DFT results

Task: estimate the PBEsol result for Al₅GaN₆ (P3m1) (uniaxial strain ∥ [0001]: -3%).
Answer: elastic strain energy 12.42 meV/atom and applied uniaxial stress (σ > 0 for tension) -12.29 GPa

Task: estimate the r2SCAN result for Al₃GaN₂P₂ (Pm) (uniaxial strain ∥ [001]: +4.5%).
Answer: elastic strain energy 17.09 meV/atom and applied uniaxial stress (σ > 0 for tension) 8.245 GPa

Q: What does r2SCAN+rVV10 give for PtSn₂S₃Se₃ (P3m1) (uniaxial strain ∥ [0001]: -2.4%)?
A: The elastic strain energy is 1.102 meV/atom and the applied uniaxial stress (σ > 0 for tension) is -0.657 GPa.

Task: estimate the optB88-vdW result for rutile tin dioxide (P4₂/mnm) (under biaxial strain of +2% in the (100) plane, other dimensions fixed).
Answer: elastic strain energy 12.67 meV/atom and direction-averaged in-plane stress σip (positive for tension) 8.089 GPa

Task: estimate the Stillinger-Weber (force field) result for Zn₂HgCdSe₄ (Cm) (uniaxial strain ∥ [100]: +2%).
Answer: elastic strain energy 2.396 meV/atom and applied uniaxial stress (σ > 0 for tension) 1.530 GPa

Task: estimate the r2SCAN result for MgCd4Se5 (R3m) (+1.2% biaxial strain in the (0001) plane).
Answer: elastic strain energy 2.189 meV/atom and direction-averaged in-plane stress σip (positive for tension) 1.020 GPa

Q: What does PET-OMat-S (machine-learned potential) give for Ge₂SiN₄ (Fd3̄m) (+1% equibiaxial strain in (111))?
A: The elastic strain energy is 3.529 meV/atom and the direction-averaged in-plane stress σip (positive for tension) is 5.785 GPa.

Task: estimate the PBEsol result for CdZn₃Be₂Se₂Te₄ (C2) (uniaxial strain ∥ [100]: +1%).
Answer: elastic strain energy 0.383 meV/atom and applied uniaxial stress (σ > 0 for tension) 0.498 GPa

Q: What does PBEsol give for AlLiRb₂F₆ (P3̄m1) (under biaxial strain of -3% in the (112̄0) plane, other dimensions fixed)?
A: The elastic strain energy is 6.493 meV/atom and the direction-averaged in-plane stress σip (positive for tension) is -2.587 GPa.

Task: estimate the r2SCAN+D3(BJ) result for PtCl₃I (C2/m) (+1.2% equibiaxial strain in (001)).
Answer: elastic strain energy 0.861 meV/atom and direction-averaged in-plane stress σip (positive for tension) 0.449 GPa

Q: What does PET-MAD-S 1.6 (machine-learned potential) give for Ga₂S₂Te (Cc) (uniaxial strain ∥ [100]: -1.5%)?
A: The elastic strain energy is 0.957 meV/atom and the applied uniaxial stress (σ > 0 for tension) is -0.849 GPa.

Q: What does SevenNet-0 (machine-learned potential) give for RuMgO₄ (Pnc2) (+0.8% equibiaxial strain in (001))?
A: The elastic strain energy is 0.751 meV/atom and the direction-averaged in-plane stress σip (positive for tension) is 1.348 GPa.

Task: estimate the PET-OMAD-S (machine-learned potential) result for CsPSSe₂ (Immm) (+1.6% [100] uniaxial strain, lateral dimensions fixed).
Answer: elastic strain energy 0.690 meV/atom and applied uniaxial stress (σ > 0 for tension) 0.407 GPa

Q: What does MACE-MPA-0 (machine-learned potential) give for MnCo2Ge (Fm-3m) (+0.8% uniaxial strain along [111])?
A: The elastic strain energy is 0.742 meV/atom and the applied uniaxial stress (σ > 0 for tension) is 2.487 GPa.

Task: estimate the SevenNet-0 (machine-learned potential) result for Si2SnGe (Cc) (-1% uniaxial strain along [001]).
Answer: elastic strain energy 0.536 meV/atom and applied uniaxial stress (σ > 0 for tension) -0.712 GPa

Q: What does LAK give for cubic mercury telluride (F4̄3m) (-2.4% equibiaxial strain in (001))?
A: The elastic strain energy is 4.710 meV/atom and the direction-averaged in-plane stress σip (positive for tension) is -0.899 GPa.

Q: What does MACE-MPA-0 (machine-learned potential) give for BiNbO₄ (bismuth niobate) (C2/c) (-1% equibiaxial strain in (001))?
A: The elastic strain energy is 1.392 meV/atom and the direction-averaged in-plane stress σip (positive for tension) is -1.675 GPa.

Task: estimate the LDA+U result for Mg4ZnS3Se2 (R3m) (-0.5% biaxial strain in the (0001) plane).
Answer: elastic strain energy 0.401 meV/atom and direction-averaged in-plane stress σip (positive for tension) -0.543 GPa

Task: estimate the MACE-MPA-0 (machine-learned potential) result for NaICl₂ (C2/c) (under biaxial strain of +2% in the (001) plane, other dimensions fixed).
Answer: elastic strain energy 2.543 meV/atom and direction-averaged in-plane stress σip (positive for tension) 0.549 GPa

Q: What does PBEsol give for Ca₄N₂ClI (R3̄m) (under biaxial strain of +2.4% in the (112̄0) plane, other dimensions fixed)?
A: The elastic strain energy is 9.702 meV/atom and the direction-averaged in-plane stress σip (positive for tension) is 3.020 GPa.

Q: What does PET-OMat-S (machine-learned potential) give for ZnHg₂CdS₄ (Cm) (-1.5% [100] uniaxial strain, lateral dimensions fixed)?
A: The elastic strain energy is 1.664 meV/atom and the applied uniaxial stress (σ > 0 for tension) is -1.433 GPa.

Task: estimate the LDA result for ZrRb₂ClI₃Br₂ (Cm) (+3% [001] uniaxial strain, lateral dimensions fixed).
Answer: elastic strain energy 2.429 meV/atom and applied uniaxial stress (σ > 0 for tension) 0.766 GPa

Q: What does PBEsol give for InPtZrLi (F4̄3m) (+1% equibiaxial strain in (001))?
A: The elastic strain energy is 1.769 meV/atom and the direction-averaged in-plane stress σip (positive for tension) is 1.730 GPa.

Q: What does PET-MAD-S 1.6 (machine-learned potential) give for Sn₄Cu (Ccce) (uniaxial strain ∥ [010]: -1%) (remark: doubtful)?
A: The elastic strain energy is 0.687 meV/atom and the applied uniaxial stress (σ > 0 for tension) is -0.840 GPa.